Crystal & Case & Theory & Remark & Result \\
\hline
amorphous In-Ga-Zn-O (In:Ga:Zn = 4:2:3) & O atom (neighbours Ga at 1.82 Å (which has 4 O), Ga at 1.93 Å (5 O), In at 2.19 Å (5 O); 3.68 Å from the defect) at interstitial H (charge -1; as H on metal; nearest metals In at 1.8 Å, In at 2.1 Å, Zn at 2.5 Å, Ga at 2.5 Å and Zn at 3.2 Å) & r2SCAN ΔSCF & not checked against measurements; a learned potential made the glass; usually not the lowest form at this charge; without the cell's charged background, about 0.2 eV higher per unit of positive charge & core-level O 1s binding-energy shift (relative to its element's mean in the defect-free film) -0.18 eV \\
SiO2 layer on the (110) surface of silicon & O atom (bonded to 2 Si at 1.61 to 1.64 Å with an angle of 137°; 2.6 Å from the defect's centre; 5.4 Å into the amorphous SiO2 from the interface) at an O vacancy (charge 0; 4.7 Å into the amorphous SiO2 from the interface) in a stack & r2SCAN ΔSCF on HSE06 geometries & atoms' shifts narrowly missed their lab check; one small model of the interface & core-level O 1s binding-energy shift (relative to the mean line inside the amorphous SiO2 without the defect) -0.12 eV \\